DFT results

olivine-type LiScGeO$_4$ (element: Li) was studied in r2SCAN+U, harmonic, where its one-dimensional root-mean-square displacement of lithium at 298 K from r2SCAN+U equals 0.171 Å.